formula & symmetry & system & theory & remark & highest-frequency Γ mode without LO–TO splitting [1/cm] & measured \\
\hline
Ta2O5 & No. 65 & under +1.8% shear between [100] and [010] & r²SCAN & without LO-TO splitting & 860 & - \\
BaCaIrAgN & No. 74 & +1% isotropic strain within the (001) plane & r²SCAN & without LO-TO splitting & 797 & - \\
Ga3NSb2 & No. 119 & constrained to the In3NSb2 lattice & GGA-PBEsol & without LO-TO splitting & 289 & - \\
rutile SnO2 & No. 136 & +2.4% [100] uniaxial strain & GGA-PBEsol & without LO-TO splitting & 724 & unstrained SnO2 (rutile, P42/mnm): highest zone-centre phonon = 782 cm⁻¹ (single crystal, B2g, Raman active) \\